NH2-functionalized (101) face of α-cristobalite SiO2 (4.9 groups/nm²), band of the N-C stretch of CH2 bonded to C and N (mixed with the N-C stretch of CH3 bonded to N; 2 modes per cell) at the reacting site after the step N-H* + Hf(NEtMe)4 → N-Hf(NEtMe)3* + HNEtMe, 1.6 nm² cell by DFT (PBEsol) (remark: one of several forms of this termination; the product may have lower forms) → mean bond distance of the stretching bonds 1.451 Å